First-principles data

At the DFT-PBEsol level, CoIr5Ni3 intermetallic in P31m, No. 157 shows an excess enthalpy over a mechanical mixture of P-3m1 Ir2Ni and P-3m1 Co2Ni of 16.38 meV/atom, a Poisson's ratio (Hill) of 0.267, a polycrystalline longitudinal sound velocity of 5.492 km s⁻¹, a polycrystalline transverse sound velocity of 3.097 km s⁻¹ and a Debye temperature ΘD from the average sound velocity of 440.9 K.